Simulation summary

At the HSE06-D3(BJ)//r²SCAN+rVV10 level, the reaction Al(OCH3)* + F* + CH3OH(g) → Al(OCH3)2* + HF(g) at a top Al atom (originally bonded to 3 O and 3 F) on (0001) surface of fluorinated α-Al₂O₃, 15.3 F atoms/nm² (cell area 1.37 nm²) (remark: not checked against measurements; a state may be metastable) shows an energy of reaction for ligand uptake of 0.23 eV. At the RPBE//r²SCAN+rVV10 level, the reaction Al(NMe3)* + NMe3(g) → Al(NMe3)2* at the added Al atom (originally bonded to 5 F) on α-AlF₃(011̄2) decorated with a single added AlF₃ unit (cell area 1.92 nm²) (remark: not checked against measurements; a state may be metastable) shows an energy of reaction for ligand uptake of 0.31 eV. According to RPBE//r²SCAN+rVV10, the reaction Hf* + PMe3(g) → Hf(PMe3)* at a top Hf atom (originally bonded to already come out onto the surface, 6.3 Å from its site, and has 6 F) on fluorinated monoclinic HfO2(-111), with 18.3 F per nm² (in a rebuilt form of the surface, 1.31 nm² cell) (remark: not checked against measurements; a state may be metastable; the surface has many rebuilt forms, and lower ones may exist; the surface is metastable, as it has a lower form) has an energy of reaction for ligand uptake of -0.34 eV.